(1 0 0)-oriented Cd2SSe surface (Pmmn, no. 59), 9.7-Å-thick slab by LDA (remark: doubtful: it includes the strain energy of another functional's geometry) -> surface energy 0.78 J/m2
(0 0 1)-oriented LuMoO4Cl surface (P-1, no. 2), 13.0-Å-thick slab by LDA (remark: doubtful: it includes the strain energy of another functional's geometry) -> surface energy 0.56 J/m2
Mo-Pt-Pd-Ni compound MoPtPdNi (P4mm, no. 99), (1 1 0) surface plane, 5.7-Å-thick slab by r2SCAN+rVV10 -> surface energy 2.71 J/m2
(10-10)-oriented Ti6GeSi2 surface (P-62m, no. 189), 11.9-Å-thick slab by HSE06 (remark: doubtful: it includes the strain energy of another functional's geometry) -> surface energy 2.58 J/m2
MgGa5 (C2/m), (110) surface, 11.0 Å film by PBEsol -> surface energy 0.67 J/m2
Zr3N2 (Immm), (010) surface, 9.0 Å film by r2SCAN -> surface energy 1.64 J/m2
Sc2Te (scandium telluride) (C2/m, no. 12), (1 0 0) surface plane, 22.5-Å-thick slab by PET-MAD-S 1.6 (machine-learned potential) -> surface energy 0.59 J/m2
(0 1 0)-oriented GaAlAsSb surface (Pmm2, no. 25), 6.3-Å-thick slab by WC (remark: doubtful: it includes the strain energy of another functional's geometry) -> surface energy 0.71 J/m2
MnHgTe2 (manganese mercury telluride) (R-3m, no. 166), (11-20) surface plane, 3.8-Å-thick slab by PBEsol -> surface energy 0.36 J/m2
RbNa5As2 (Immm), (010) surface, 4.5 Å film by PBEsol -> surface energy 0.28 J/m2
(1 0 0)-oriented BaIr2BAs surface (I4mm, no. 107), 7.9-Å-thick slab by r2SCAN -> surface energy 1.23 J/m2
SrIn2N2 (strontium indium nitride) (P6_3/mmc, no. 194), (11-20) surface plane, 5.2-Å-thick slab by r2SCAN -> surface energy 1.28 J/m2
Hf4AuZnN2 (P-6m2), (11-20) surface, 4.8 Å film by r2SCAN -> surface energy 1.93 J/m2
Ta-Nb-Pt compound Ta5Nb4Pt (P4/mmm, no. 123), (1 0 1) surface plane, 9.6-Å-thick slab by OFR2 (remark: doubtful: it includes the strain energy of another functional's geometry) -> surface energy 2.70 J/m2
LaPdNiGe2 (lanthanum palladium nickel germanide) (P4/nmm, no. 129), (1 0 0) surface plane, 8.4-Å-thick slab by SevenNet-l3i5 (machine-learned potential) -> surface energy 0.93 J/m2
Fe-Ni-Cu compound FeNiCu2 (P4mm, no. 99), (1 1 0) surface plane, 3.5-Å-thick slab by PET-OMat-S (machine-learned potential) -> surface energy 1.98 J/m2
NbNiGe (niobium nickel germanide) (Pnma, no. 62), (1 0 0) surface plane, 12.5-Å-thick slab by HSE03 (remark: doubtful: it includes the strain energy of another functional's geometry) -> surface energy 2.82 J/m2
(1 0 0)-oriented WGeAs surface (C2/m, no. 12), 12.0-Å-thick slab by PET-OMAD-S (machine-learned potential) -> surface energy 1.70 J/m2
(1 1 0)-oriented VW2GeSi5 surface (I4mm, no. 107), 4.5-Å-thick slab by LDA (remark: doubtful: it includes the strain energy of another functional's geometry) -> surface energy 2.48 J/m2
Sc-Pt-Ni-Au compound Sc4PtNi2Au (R-3m, no. 166), (11-20) surface plane, 9.1-Å-thick slab by HSE06 (remark: doubtful: it includes the strain energy of another functional's geometry) -> surface energy 1.27 J/m2
Rh-Pt-Ga compound RhPt2Ga2 (P-3m1, no. 164), (10-11) surface plane, 8.8-Å-thick slab by LDA (remark: doubtful: it includes the strain energy of another functional's geometry) -> surface energy 1.72 J/m2
Ti-Cr-Rh compound Ti2CrRh (P4/mmm, no. 123), (1 1 0) surface plane, 6.4-Å-thick slab by PBEsol -> surface energy 2.60 J/m2
ZrTiTe3 (zirconium titanium telluride) (P2_1/m, no. 11), (0 1 0) surface plane, 9.5-Å-thick slab by r2SCAN -> surface energy 0.62 J/m2
NaLiBe2P2 (sodium lithium beryllium phosphide) (P-3m1, no. 164), (11-20) surface plane, 9.1-Å-thick slab by PBEsol -> surface energy 0.75 J/m2